Ag2ZnSiO4 (I-4)
functional: r²SCAN
unit-cell edge length a: 4.997 Å
c-axis length: 8.292 Å

Hf4S3Se3Te2 (P1)
functional: HSEsol
DOS near EF (about ±0.4 eV): 0.113 states/eV per atom

Sc2CdSe4 (I4_1/amd), Ti substituting for Sc (TiSc), site fraction 1/8
functional: GGA-PBEsol
remark: doubtful: the moment doesn't fit the electron count, so bands are partly filled on this k-mesh
M_tot per cell: 0.889 μB
maximum local spin moment: 0.616 μB

Hf3Mo2Pd (Cmmm), (010) surface, 6.9 Å film
functional: LDA
remark: doubtful: it includes the strain energy of another functional's geometry
surface energy: 2.97 J/m2

antiperovskite Rb3AuO (Pm-3m), neutral H interstitial, 40-atom cell
functional: GGA-PBEsol
maximum local spin moment: 0.089 μB

Cs2MoOBr5(100) surface (I4mm), slab thickness = 15.0 Å
functional: HSE
maximum local spin moment: 0.480 μB

Cu3Sn(0001) surface (P6_3/mmc), slab thickness = 6.4 Å
functional: r²SCAN
electron work function: 4.64 eV

BeSnSb2 (I-42d)
functional: vdW-DF2
cell volume per atom: 31.0 Å³/atom

Ga5Al2P4Sb3 (Cm), neutral Ga-on-P antisite defect (GaP) (site 1 of 4), cell size N_atoms = 42
functional: GGA-PBEsol
remark: doubtful
M_tot per cell: 0.102 μB
maximum local spin moment: 0.014 μB

RhGe4(10-10) surface (P3_121), slab thickness = 8.9 Å
functional: GGA-PBEsol
surface energy: 1.18 J/m2

Ca3Ru4Ge4 (I-43m), Si substituting for Ge (SiGe), site fraction 1/12
functional: BEEF-vdW
remark: doubtful: it includes the strain energy of another functional's geometry
substitution energy: -0.42 eV

Cr2TaNbF12 (I4/mmm)
functional: GGA-PBEsol
cell volume per atom: 15.8 Å³/atom

AgInSeTe (R3m)
functional: LDA
remark: doubtful: it includes the strain energy of another functional's geometry
formation energy from the elements: -0.20 eV/atom

CoSi(100) surface (Pnma), slab thickness = 5.3 Å
functional: LDA
computed energy gap: 0.00 eV

CuCo2Te4 (I4_1/amd), neutral interstitial Cu (Cu_{i}), 28-atom simulation cell, with respect to the elemental phases
functional: rev-vdW-DF2
remark: doubtful: it includes the strain energy of another functional's geometry
defect formation energy: 0.88 eV

Ca2RuH6 (Fm-3m), (111) surface, 12.3 Å film
functional: GW (G₀W₀@r2SCAN)
computed direct gap Eg,dir: 4.196 eV

In6GaSb7 (P1), neutral Li interstitial (Li_{i}), 28-atom simulation cell, with respect to the elemental phases
functional: TM
remark: doubtful: it includes the strain energy of another functional's geometry
defect formation energy: -0.42 eV

CuGaAl (P4/nmm), (100) surface, 10.2 Å film
functional: GGA-PBEsol
remark: doubtful
electron work function: 4.54 eV

NaBiTi2O6 (P4mm)
functional: HSE
computed widest gap in the density of states around EF: 3.898 eV
computed HOMO-LUMO energy gap ΔEHL: 3.898 eV
experiment: Na0.5Bi0.5TiO3 (alloy, R3c): optical gap = 3.03 eV (ceramic, direct-gap Tauc plot, UV-visible Tauc plot)

AgCuIn2Te4 (I-42m)
functional: PET-MAD-S 1.6 (machine-learned potential)
formation energy from the elements: -0.37 eV/atom

SrCa2Pd2 (P4/mbm), Ni substituting for Pd (NiPd), site fraction 1/12
functional: r²SCAN
substitution energy: 1.60 eV

La4Ag3Cu (P4/mmm)
functional: GGA-PBEsol
formation energy from the elements: -0.19 eV/atom

Sc4H11F (Cm), neutral H vacancy (site 7 of 11), 32-atom cell
functional: r²SCAN
remark: doubtful: a label or description may not fit the structure that was computed
mean radial displacement of the defect's first coordination shell (positive outward): -0.226 Å
largest atomic shift in the host crystal: 1.794 Å

Rh3BSn (P4/mbm)
functional: r²SCAN
DOS near EF (about ±0.2 eV): 0.298 states/eV per atom

CrAu8Ag2 (P-1), (100) surface, 9.8 Å film
functional: r²SCAN
remark: not the ground state
DOS near EF (about ±0.2 eV): 0.334 states/eV per atom
spin polarization P close to the Fermi level: -1.44 %
maximum local spin moment: 3.905 μB

Ga3AlP2Sb2 (C2), Te substituting for P (TeP), site fraction 1/8
functional: GGA-PBEsol
computed widest gap in the density of states around EF: 0.785 eV
computed HOMO-LUMO energy gap ΔEHL: 0.000 eV

Nb2RhAl3 (P6_3/mmc), neutral Nb-on-Rh antisite defect (NbRh), 36-atom simulation cell, with respect to the elemental phases
functional: r2SCAN+SOC
defect formation energy: 2.91 eV

BaSrTl2I6 (R3), neutral Sr-on-Tl antisite defect (SrTl) (site 2 of 2), cell size N_atoms = 30
functional: HSE
computed widest gap in the density of states around EF: 3.348 eV
computed HOMO-LUMO energy gap ΔEHL: 0.895 eV
M_tot per cell: 1 μB
maximum local spin moment: 0.360 μB

Ca2BeN2 (I4/mmm), O substituting for N (ON), site fraction 1/10
functional: SCAN+rVV10
remark: doubtful: the moment doesn't fit the electron count, so bands are partly filled on this k-mesh
M_tot per cell: 0.629 μB
maximum local spin moment: 0.015 μB

BaNb2O6(100) surface (Pbam), slab thickness = 9.1 Å
functional: HSEsol
remark: doubtful: it includes the strain energy of another functional's geometry
surface energy: 0.79 J/m2

MgNb2Rh3 (P4/mmm)
functional: r²SCAN
unit-cell edge length a: 2.934 Å
c-axis length: 10.74 Å
crystal density: 9.315 g cm⁻³
nearest-neighbor distance averaged over all atoms: 2.725 Å
shortest interatomic distance: 2.708 Å

PtAg5 (P-6m2)
functional: r2SCAN+SOC
remark: doubtful
DOS near EF (about ±0.4 eV): 0.339 states/eV per atom